Calculations on a zinc-on-aluminum substitution adjacent to a gallium-on-aluminum substitution (Zn_{Al}–Ga_{Al}) in aluminium nitride (AlN) (charge +1, spin 1, about Cs symmetry, nucleus: N with 3 Al at 1.91 Å and 1 Zn at 2.15 Å, with the most spin) with r2SCAN on HSE06 geometries (remark: in a test radical the isotropic part was over 25% off the all-electron value) yield an isotropic ¹⁴N hfcc of 13.7 MHz and a nitrogen-14 anisotropic hyperfine parameter (A∥ − a)/2 of 10.9 MHz.
Calculations on a phosphorus-on-nitrogen substitution adjacent to a cadmium-on-gallium substitution (P_{N}–Cd_{Ga}) in gallium mononitride (GaN) (charge 0, spin 1/2, about Cs symmetry, nucleus: N with 3 Ga at 1.90 to 1.92 Å and 1 Cd at 2.13 Å, 3.46 Å from the atom with the most spin, mean of 3 alike) with HSE06 yield an isotropic ¹⁴N hfcc of 4.64 MHz, a nitrogen-14 anisotropic hyperfine parameter (A∥ − a)/2 of 3.81 MHz, a ¹⁴N NQCC of -0.57 MHz, a η of 0.47, an atomic spin population (Voronoi partitioning) of 0.069 electrons and a s contribution to the site's PAW-sphere spin magnetisation of 0.003 electrons.
Calculations on antisite nitrogen on the boron sublattice adjacent to antisite boron on the nitrogen sublattice (N_{B}–B_{N}) in hexagonal boron nitride (at the measured lattice, charge -1, spin 1/2, about C1 symmetry, nucleus: N with 3 B at 1.43 to 1.47 Å, 2.6 Å from the atom with the most spin) with r2SCAN on HSE06 geometries (remark: this charge is never the stable one; in a test radical the isotropic part was over 25% off the all-electron value) yield an isotropic ¹⁴N hfcc of -3.12 MHz and a nitrogen-14 anisotropic hyperfine parameter (A∥ − a)/2 of -0.46 MHz.